Simulation summary

r2SCAN run on TaMoAs2 [Imm2], +2% biaxial strain in the (100) plane, other dimensions held finished: density of states within about 0.2 eV of the Fermi level = 0.357 states/eV per atom, mean Fermi velocity = 4.612 10⁵ m/s, Drude plasma energy (mean over directions) = 3.498 eV, resistivity times mean free path, ρλ (mean over directions) = 19.90 10⁻¹⁶ Ω m², energy relative to the unstrained cell = 17.02 meV/atom, mean in-plane stress, positive in tension = 7.777 GPa
r2SCAN+rVV10 run on CuIr2Ag [P4/mmm, tetragonal] finished: density of states within about 0.2 eV of the Fermi level = 1.461 states/eV per atom, mean Fermi velocity = 3.246 10⁵ m/s